Simulation summary

Calculations on interstitial fluorine in amorphous InGaZnO4 quenched at 270 K/ps (fluoride site at q = -1, bond lengths F–Ga 2.06 Å and F–In 2.21 Å, EF at the CBM, referenced to ½F2) with HSE06 (relaxed in HSE06) (remark: a learned potential made the glass; not checked against measurements; one site in one model; includes a lasting rearrangement of the glass) yield a ΔEf (charge -1) of -3.03 eV.
Calculations on a C atom (bonded to 3 H and Al) of intact adsorbed AlMe3 on bare β-Si3N4 (0001) surface (adsorbed at an areal density of 0.67/nm²) with r2SCAN+rVV10 (remark: the surface is metastable, as it has a lower form; at best metastable, as a reacted form is lower) yield a C-H bond distance of 1.09 Å, a C-Al bond distance of 1.92 Å and a vertical offset Δz from the highest non-H atom of the pre-adsorption surface of 3.5 Å.
With rev-vdW-DF2, we obtain for Ni(CH2CHCH2) adsorbed on Si-terminated NiSi2(111) (remark: this method missed its lab check) an E_form (ref. Ni(s), CH4(g), H2(g)) of 1.64 eV.
With RPBE + Boltzmann transport, we obtain for hexagonal TaSi2 (remark: the same calculation in r2SCAN missed its lab check) an electrical resistivity due to phonon scattering at 673 K, current along a of 106 μΩ-cm, a ρph along the c axis at 673 K of 62.2 μΩ-cm and an average electrical resistivity over crystal directions at 673 K, phonon scattering only of 85.8 μΩ-cm.
With hybrid DFT (HSE06), we obtain for F in an interstitial position (F_i) in rutile GeO2 (remark: the guest may have taken a host atom's site; this charge state isn't settled) a r_min(F–Ge), charge state q = +2 of 2.01 Å.
With optB88-vdW//r2SCAN+rVV10, we obtain for isopropoxodimethylaluminium adsorbed on a full inhibitor layer of (dimethylamino)trimethylsilane (bound by SiMe3(NMe2) → SiC5H14N* + ½ H2; 2.0 per nm²), less one molecule per cell, on W (110), bare (lateral cell area: 1.48 nm²) (remark: not checked against measurements) an adsorption energy for molecular (undissociated) adsorption, negative if favorable of -2.66 eV.
Calculations on an O atom (bonded to 1 In and 3 Zn; 3.86 Å from the defect) at interstitial H (charge -1; as H on metal; nearest metals Zn at 1.9 Å, In at 2.0 Å, In at 2.2 Å, Zn at 3.2 Å and Ga at 3.3 Å) in amorphous In-Ga-Zn oxide (In:Ga:Zn = 5:1:6) with DFT (r2SCAN) (remark: such values missed their lab check; a learned potential made the glass; usually not the lowest form at this charge) yield an oxygen-17 quadrupolar coupling C_Q of -2.56 MHz and a quadrupole asymmetry parameter η of 0.48.
With LAK + Boltzmann transport, we obtain for Al-terminated θ-CuAl2(001) roughened by 0.5 monolayer of its own atoms on random lattice sites (mean of 2 realizations, slab cross-section 144 Å²) (remark: the same calculation in r2SCAN missed its lab check on pure metals) a diffusivity of surface scattering, 1 - p (0 if perfectly specular) of 0.738 and a resistivity size-effect coefficient per surface, Δρ × t, thick-film limit of 14.92 μΩ cm nm.
Calculations on Si2 on Ru(10-15) with rev-vdW-DF2 (remark: an adsorbate's atoms are at most weakly bonded to each other) yield a q_ads (Bader) of 0.58 e, a ΔΦ (after minus before adsorption) at one adsorbate per 1.35 nm² of 0.09 eV and a largest harmonic frequency of the adsorbed species of 283 cm^-1.
With r2SCAN+rVV10, we obtain for the reaction Si-O + HF → Si-F + H-O of one molecule with one Si-O bond in PSG with a 1:8 P:Si atomic ratio (modeled as Si32P4O74) (at the top of the barrier, for one 1.62 Å bond picked for a low TS, first shell of attacked Si: 4 O, of leaving O: 2 Si, angle at that O: 132°) (remark: the glass is a bond-switching model) a Bader atomic charge Q of the attacked silicon centre of 3.27 e, a Bader charge of the leaving oxygen of -1.56 e, a net Bader charge on the reacting molecule's F of -0.79 e and a Bader charge of the transferred hydrogen of 0.70 e.
With DFT (r2SCAN), we obtain for an O atom (bonded to 1 In, 1 Ga and 1 Zn; 2.67 Å from the defect) at interstitial H (charge -1; as a hydroxyl; nearest metals Ga at 2.3 Å, In at 2.4 Å, In at 2.6 Å, Zn at 2.7 Å and In at 2.9 Å) in a-InGaZnO (In:Ga:Zn = 2:1:2) (remark: not checked against measurements; a learned potential made the glass; metals trap two of the electrons, and in HSE06 such forms are almost never as stable as charge +1; without the cell's charged background, about 0.2 eV higher per unit of positive charge; with the core hole its sign may differ) an initial-state contribution to the O 1s binding energy shift from the average over O atoms in the defect-free film of -0.33 eV and a defect-induced initial-state shift in the O 1s binding energy of the same atom of 0.01 eV.
Calculations on the reaction SiPh(OMe)3 → SiPh(OMe)2* + OMe* (SiPh(OMe)3 = trimethoxy(phenyl)silane) on bare Mo(110) (1.12 nm² cell, gas at 10 Pa) with transition-state theory on r2SCAN+rVV10 (remark: this method missed its lab check on sticking probabilities; crowded by its periodic images) yield an activation energy of the reaction from the adsorbed state, from the local Arrhenius slope at 250 °C of 0.48 eV, a log10(A / s⁻¹) for the reaction from the adsorbed state at 250 °C of 12.2, a log10(k/s⁻¹) from the adsorbed state at 250 °C of 7.6, a log kb (base 10, backward reaction, s⁻¹) at 250 °C of 2.5 and a log10(r_fwd / s⁻¹) per site at 250 °C, reverse reaction neglected of 4.2.